When the band of the symmetric C-H stretch of CH3 bonded to Ga (one mode per cell) at the reacting site after the step AlMe2* → AlMe* + Me* (earlier: AlMe3 monomer dissociates at its bond to Me) on bare a-InGaZnO4 (amorphous InGaZnO4) surface (1.2 nm² per periodic cell) is calculated with rev-vdW-DF2 (remark: such values missed their lab check in r2SCAN+rVV10; one small patch, and a learned potential made the glass; the product may have lower forms), the harmonic wavenumber is 2950 cm-1.

We ran rev-vdW-DF2 on the band of the bend of GeH bonded to three Si (2 modes per cell) at the reacting site before the step Cl* + H* → HCl(g) (at an adatom and the nearest rest atom (Si-Cl and Ge-H)) on otherwise clean Si(111)-2×2 with adatoms (1.5 nm² per periodic cell) and found that its harmonic wavenumber (intensity-weighted mean) is 553 cm-1.

We ran r2SCAN+rVV10 on the band of the O-C stretch of CH3 bonded to O (one mode per cell) at the reacting site after the step O-H* + SiMe3(OMe) → O-SiMe2(OMe)* + CH4 on amorphous SiO2 slab bearing 4.1 OH per square nanometer of surface (1.5 nm² per periodic cell) (remark: such values missed their lab check in r2SCAN+rVV10; one small patch, and a learned potential made the glass; the product may have lower forms) and found that its harmonic wavenumber is 1054 cm-1.

When the band of the skeletal bend at Ti bonded to three N and three Ru (one mode per cell) at the reacting site after the step Ti(NMe2)4 → Ti(NMe2)3* + NMe2* on bare (0001)-oriented Ru (1.0 nm² per periodic cell) is calculated with rev-vdW-DF2 (remark: such values missed their lab check in r2SCAN+rVV10; the product may have lower forms), the harmonic wavenumber is 316 cm-1.

We ran r2SCAN+rVV10 on the band of the bend of OH bonded to two Al and Hf (mixed with the bend of OH bonded to two Al; the higher in wavenumber of 2 such; one mode per cell) at the reacting site before the step O-H* + (O)2HfCl2* → (O)3HfCl* + HCl (earlier: HfCl4 binds at O-H and loses Cl as HCl, then the grafted group loses Cl as HCl to another O-H) on hydroxylated α-Al2O3(0001), with 15.3 bridging OH per nm² (1.4 nm² cell) (remark: such values missed their lab check in r2SCAN+rVV10) and found that its harmonic wavenumber is 847 cm-1.

When the B_Al–Si_Al pair in AlN (charge +1, C1 symmetry, local vibrational mode: the 2nd highest of 4) is calculated with r2SCAN (remark: may lie within the host's longitudinal optical band), the harmonic wavenumber is 922 cm-1 and the harmonic wavenumber (¹⁰B in place of ¹¹B at the defect's B) is 946 cm-1.

When a loss peak (mostly the O-H stretch of OH bonded to two Hf) in the infrared difference spectrum (after less before, reacting groups only, field normal to the surface, 20 cm-1 line width) of the step O-H* + SiMe3(NMe2) → O-SiMe3* + HNMe2 on amorphous HfO2 slab bearing 6.7 OH per square nanometer of surface (1.2 nm² per periodic cell) is calculated with r2SCAN+rVV10 (remark: such values missed their lab check in r2SCAN+rVV10; one small patch, and a learned potential made the glass; the product may have lower forms), the harmonic wavenumber is 3855 cm-1.

When C on O's site next to Sr on Zr's site in monoclinic ZrO2 (P21/c) (charge +2, at a 3-fold site of O, C1 symmetry, local vibrational mode: the highest of 3) is calculated with r2SCAN (remark: its lab check passed, but had no case like this; the structure may be metastable in r2SCAN), the harmonic wavenumber is 1308 cm-1, the harmonic wavenumber (¹³C in place of ¹²C at the defect's C) is 1276 cm-1 and the harmonic wavenumber (¹⁸O in place of ¹⁶O at an O 1.30 Å from the defect's C) is 1290 cm-1.

We ran r2SCAN+rVV10 on a gain peak (mostly the antisymmetric C-H stretch of CH3 bonded to N) in the infrared difference spectrum (after less before, reacting groups only, field normal to the surface, 20 cm-1 line width) of the step N-H* + Hf(NMe2)4 → N-Hf(NMe2)3* + HNMe2 on amorphous Si3N4 at surface coverages of 4.3 nm⁻² for NH2 and 4.3 nm⁻² for NH (1.2 nm² per periodic cell) (remark: such values missed their lab check in r2SCAN+rVV10; one small patch, and a learned potential made the glass; the product may have lower forms) and found that its harmonic wavenumber is 2965 cm-1.

When the C_Ge–N_Ge pair in Ge (at the measured lattice, charge -3, C1 symmetry, local vibrational mode: the 2nd highest of 5, an asymmetric Ge-C-Ge stretch) is calculated with PBEsol, the harmonic wavenumber (64-site cell, one k-point) is 575 cm-1.

We ran r2SCAN+rVV10 on the band of the wag of H bonded to Mo and Si (one mode per cell) at the reacting site after the step SiH4 → SiH3* + H* on bare (110)-oriented Mo (1.1 nm² per periodic cell) (remark: such values missed their lab check in r2SCAN+rVV10; the product may have lower forms) and found that its harmonic wavenumber is 331 cm-1 and its harmonic wavenumber with D in place of H is 238 cm-1.

We ran rev-vdW-DF2 on the band of the symmetric Al-Mo stretch of Mo bonded to four Al and four Cl (mixed with the motion of the slab's own bonds; Al-Cl stretch of Cl bonded to Al and Mo; one mode per cell) at the reacting site before the step MoCl4* → MoCl3* + Cl* (earlier: MoCl5 dissociates at its bond to Cl) on bare (111)-oriented Al (1.1 nm² per periodic cell) (remark: such values missed their lab check in r2SCAN+rVV10) and found that its harmonic wavenumber is 331 cm-1.

When the H_i–O_i pair in cubic Y2O3 (Ia-3) (charge +1, C1 symmetry, local vibrational mode: the highest of 4, mainly a stretch of O-H) is calculated with r2SCAN (remark: the structure may be metastable in r2SCAN; rough, as the stretch pulls hard on its neighbours), the harmonic wavenumber is 3319 cm-1, the harmonic wavenumber (D in place of the defect's H) is 2417 cm-1 and the harmonic wavenumber (¹⁸O in place of ¹⁶O at an O 0.99 Å from the defect's H) is 3308 cm-1.

When the Hf_Ge–P_Ge pair in alpha-quartz GeO2 (P3121) (charge +1, C1 symmetry, local vibrational mode: the 2nd highest of 9, mainly a stretch of O-P) is calculated with r2SCAN (remark: its lab check passed, but had no case like this), the harmonic wavenumber is 1091 cm-1 and the harmonic wavenumber (¹⁸O in place of ¹⁶O at an O 1.53 Å from the defect's P) is 1061 cm-1.